First-principles data

We ran DFT (r2SCAN) on Gd3Sn7 in Cmmm and found that its states at the Fermi level is 0.40 per eV per atom. When LiPdRhO4 in #74 is calculated with DFT (r2SCAN), the field gradient Vzz (Li) is 0.032 ×10²¹ V/m², the field gradient's asymmetry (Li) is 0.99, the quadrupole coupling size (Li) is 0.031 MHz, the highest NQR line (Li) is 0.018 MHz, the field gradient Vzz (Rh) is 3.88 ×10²¹ V/m² and the field gradient's asymmetry (Rh) is 0.56. When C4H20B20Te4 in P-1 is calculated with r2SCAN+rVV10, the elastic constant (C11) is 16.3 GPa, the elastic constant (C12) is 5.6 GPa, the elastic constant (C13) is 6.6 GPa, the elastic constant (C22) is 24.9 GPa, the elastic constant (C23) is 12.8 GPa and the elastic constant (C33) is 18.3 GPa. When EuAu2GaAl in P4/nmm is calculated with DFT (r2SCAN), the volume is 20.6 Å³/atom. When Rb4K2Fe2O5 in #12 is calculated with r2SCAN+U, the volume is 21.4 Å³/atom. We ran DFT (r2SCAN) on Mg2AgZn2 in C2/c and found that its field gradient Vzz (Mg) is 0.37 ×10²¹ V/m², its field gradient's asymmetry (Mg) is 0.75, its quadrupole coupling size (Mg) is 1.78 MHz, its highest NQR line (Mg) is 0.492 MHz, its field gradient Vzz (Ag) is -5.21 ×10²¹ V/m² and its field gradient's asymmetry (Ag) is 0.53. When Sr3In8Ge3 in #71 is calculated with DFT (r2SCAN), the states at the Fermi level is 0.39 per eV per atom. When SrPtAuSn2 in #129 is calculated with DFT (r2SCAN), the states at Fermi level with spin-orbit coupling is 0.38 per eV per atom. We ran DFT (r2SCAN) on Gd4Zn3Si5 in Pmm2 and found that its states at the Fermi level per eV per atom of its element (Gd 5d) is 0.55, its states at the Fermi level per eV per atom of its element (Gd 4f) is 0.027, its states at the Fermi level per eV per atom of its element (Zn 3d) is 0.009 and its states at the Fermi level per eV per atom of its element (Si 3p) is 0.096. We ran DFT (r2SCAN) on K2NiF4-type dicalcium silicate and found that its mean Bader basin volume (Ca) is 11.0 Å³, its mean Bader basin volume (Si) is 2.5 Å³ and its mean Bader basin volume (O) is 12.4 Å³. We ran r2SCAN+rVV10 on BaSn2Sb2 in #166 and found that its colour CIELAB (L*) is 74, its colour CIELAB (a*) is 1, its colour CIELAB (b*) is -3 and its colour CIELAB (C*) is 3. When Rb2HgPtBr6 in #225 is calculated with hybrid DFT (HSE06), the computed band gap with spin-orbit coupling is 0.00 eV.